Formula & Space group & Theory & Result \\
\hline
monoclinic Ni$_2$Pd$_3$ & C2/c, no. 15 & hybrid DFT (HSE06) & calculated E$_{gap}$ 0.0 eV \\
Zr2CrCo3 & R-3m & DFT (r2SCAN) & interband ε$_2$ at 3 eV 17; interband ε$_2$ at 5 eV 9.2 \\
PdV4S8 & I-4m2 & DFT (r2SCAN) & nearest-neighbour bond length d(V–S) 2.31 Å; nearest-neighbour bond length d(Pd–S) 2.32 Å \\
trigonal Ba$_3$CdU$_2$S$_9$ & P$\bar{3}$m1, no. 164 & r2SCAN+rVV10 shifted to the HSE06 gap & long-wavelength limit of the optical refractive index n$_∞$ 2.55; electronic dielectric constant 6.49; refractive index at a wavelength of 589 nm 2.89; double refraction at long wavelengths 0.011; birefringence Δn at 589 nm 0.092; optical absorption edge at 1 μm⁻¹ (direct transitions only) 2.26 eV \\
rhombohedral PbPuF$_6$ & R$\bar{3}$m, no. 166 & DFT (r2SCAN) & m$_e$* (DOS) 12 m₀; effective density of states in the conduction band at room temperature 1e+21 cm⁻³; energy offset of the next same-spin conduction band 0.46 eV; E$_{CBM}$(opposite spin) − E$_{CBM}$ 0.99 eV; hole effective mass 2.3 m₀; density of states effective mass of holes 1.3 m₀ \\
SrMnO3 & Pm-3m & r2SCAN+U & m$_e$* (DOS) 3.5 m₀; effective density of states in the conduction band at room temperature 1.6e+20 cm⁻³; energy offset of the next same-spin conduction band 0.00 eV; hole effective mass 1.8 m₀; density of states effective mass of holes 5.1 m₀; effective density of states in the valence band at room temperature 2.9e+20 cm⁻³ \\
triclinic C$_{16}$H$_{10}$N$_2$OS & P$\bar{1}$, no. 2 & r2SCAN+rVV10 & energy separation ΔE to the next valence band 0.07 eV \\
monoclinic LaCF & C2/m, no. 12 & DFT (r2SCAN) & shear modulus 41.8 GPa; Young's modulus E 109 GPa; ν 0.30; density 5.67 g/cm³; K 89.0 GPa; universal anisotropy 0.19 \\
TiNbSnC & P63mc & DFT (r2SCAN) & interband ε$_2$ at 3 eV 15; interband ε$_2$ at 5 eV 13 \\
tetragonal ordered Hf$_{0.5}$Ti$_{0.5}$Zn & P4/mmm, no. 123 & DFT (r2SCAN) & formation energy -0.2 eV atom⁻¹ \\
triclinic Tl$_2$PbAuBr$_6$ & P$\bar{1}$, no. 2 & r2SCAN+rVV10 & hole effective mass at 11° from the b axis 0.13 m₀; effective mass of holes at 18° to the a-axis 1.6 m₀; m$_h$* (12° from c*) 4.6 m₀ \\
Mo2C & P-3m1 & DFT (r2SCAN) & Mo 4d partial density of states at the Fermi level per eV per Mo atom 0.63; C 2p partial density of states at the Fermi level per eV per C atom 0.061 \\
I₈Na₆Ti & #166 & r2SCAN+U+rVV10 & average volume per atom 34 A^3/atom \\
cubic CsHgBr$_3$ & Pm$\bar{3}$m, no. 221 & r2SCAN+rVV10 & nearest-neighbour bond length d(Hg–Br) 2.78 Å; nearest-neighbour bond length d(Cs–Br) 3.92 Å \\
CsCl-type ThAs & - & DFT (r2SCAN) & average net Bader charge per Th atom 1.54 e; average net Bader charge per As atom -1.54 e \\
GaCrTiO6 & P42nm & r2SCAN+U & average net Bader charge per Ga atom 2.05 e; average net Bader charge per Cr atom 2.24 e; average net Bader charge per Ti atom 2.41 e; average net Bader charge per O atom -1.12 e \\